Within r2SCAN ΔSCF on r2SCAN+rVV10 geometries, a surface Mo atom (bonded to 10 Mo, and to 2 C and Co of the adsorbate; 0.2 Å above the adsorbate-free surface's top heavy atom) beside intact adsorbed CoCp2 on bare Mo(110) (coverage 0.89 per nm²) (remark: its lab check passed, but had no case like this; partly dissociated, with a bond stretched by over 18%) is found to have a Mo 3d5/2 core-level binding energy (CLBE, Fermi-level reference, aligned to one measured peak) of 227.82 eV, a molybdenum 3d5/2 core-electron binding energy shift (ΔCEBE) from the same level in the substrate of -0.08 eV, an initial-state term of ΔE<sub>B</sub>(Mo 3d5/2) relative to the substrate line of 0.04 eV and a final-state contribution to the Mo 3d5/2 core-level shift relative to the substrate peak of -0.12 eV.